First-principles data

formula  system  method  bond length from W to the ligand's alcohol O [Å]  shortest tungsten–carboxyl oxygen bond length [Å]  W–O(ligand carboxyl) bond length (max.) [Å]  W–O distance (terminal oxo) [Å]  W–O distance to the hydroxido ligand [Å]
[WO2(C6H5O7)(OH)]2− in water  distorted octahedral, singlet, ligand bound by 1 alcohol O and 2 carboxyl O, protonated at carboxyl O; ligand, in any protonation state: citrate  B3LYP-D4/C-PCM with no outer waters  1.959  2.228  2.276  1.750  1.941